{"formula": "gas-phase unimolecular decomposition of the IrCl3Br cation to IrCl3 + Br⁺", "xc": "ωB97M-V//ωB97X-D3(BJ)", "remark": "not checked against measurements; includes a large, rough spin-orbit shift", "dissociation energy at 0 K [eV]": 3.99}
{"formula": "gaseous nPrOH", "case": "name: 1-propanol", "xc": "ωB97M-V without VV10//ωB97X-D3(BJ)", "dipole moment [D]": 1.51, "static isotropic electronic polarizability α_iso [Å3]": 6.75}
{"formula": "quartz (silicon(IV) oxide)", "sg": "P3_221", "case": "vacant oxygen site next to magnesium replacing silicon, q = 0", "xc": "r2SCAN meta-GGA", "Q_Si (Bader, single atom at r = 3.4 Å from the defect centre) [e]": 3.23, "Q_O (Bader, single atom at r = 3.7 Å from the defect centre) [e]": -1.58, "Q_Si (Bader, single atom at r = 3.7 Å from the defect centre) [e]": 3.23, "Q_Si (Bader, single atom at r = 3.9 Å from the defect centre) [e]": 3.21, "Q_O (Bader, single atom at r = 4.1 Å from the defect centre) [e]": -1.66, "Q_Si (Bader, single atom at r = 4.3 Å from the defect centre) [e]": 3.21}
{"formula": "O_i in a-In-Ga-Zn-O (In:Ga:Zn = 2:1:2)", "case": "site where it relaxes to a peroxide ion in the 0 charge state, one O coordinated to Zn at 1.94 and 1.95 Å, the other to Ga at 1.90 Å and Zn at 2.10 Å, Fermi level at the CBM, relative to ½O2", "xc": "HSE06 hybrid DFT", "remark": "a learned potential made the glass; not checked against measurements, and a related check on crystals missed; one site in one model", "E_form, charge state 0 [eV]": 0.75, "E_form, charge state -2 [eV]": -0.55}